Calculated properties

[r²SCAN] trigonal diiron nitride in P-3m1, #164: current polarization (j_↑ − j_↓)/(j_↑ + j_↓) = 0.0 %, lowest intraband plasma frequency over all polarization directions = 0.98 eV, largest principal value of the plasma frequency tensor = 2.32 eV, ρλ = 28.4 10⁻¹⁶ Ω m², (ρλ)_min (best transport axis) = 20.6 10⁻¹⁶ Ω m², highest ρλ among the transport axes = 114.7 10⁻¹⁶ Ω m²
[r2SCAN+rVV10] hexagonal NbSb in P6_3/mmc, #194: enthalpy of formation = -0.22 eV atom⁻¹
[r²SCAN] half-Heusler HfIrSb: εs = 20.1
[r²SCAN] PtIn2 in Fm-3m: r2SCAN electron-phonon resistivity at room temperature in the lowest-resistivity direction = 5.77 μΩ cm, r2SCAN electrical resistivity anisotropy ratio (max/min) = 1, Ziman resistivity ρe-ph at T = 77 K (r²SCAN) = 1.15 μΩ cm, phonon-limited temperature coefficient of resistivity α (r2SCAN, 300 K) = 0.35 % per K, Drude mean free time of electrons at room temperature from the r2SCAN functional = 13.4 fs, unscreened plasma frequency ωp from the r²SCAN functional = 7.97 eV